diamond cubic Si (space group Fd-3m), Ni on Si's site, net spin 0 μB at charge 0 and 1 μB at charge -1
functional: hybrid DFT (HSE06)
remark: the spin is unsure; other motions may carry the capture; the carrier changes its orbital on the way; such barriers missed their lab check, and real ones can be far lower
Marcus capture barrier (hole capture at charge -1): 0.29 eV

monoclinic HfO2 (space group P21/c), Au on Hf's site, net spin 0 μB at charge -3 and 1 μB at charge -4
functional: DFT (r2SCAN)
remark: it has rearranged away from the named sites; one charge is never the lowest (negative U); the host also self-traps holes; from an extrapolated curve; such barriers missed their lab check, and real ones can be far lower
Marcus capture barrier (hole capture at charge -4): 1.30 eV